First-principles data

Q: What does PBE give for MgSeSnTe [P4/mmm, no. 123]?
A: The average volume per atom is 27.3 Å^3/atom.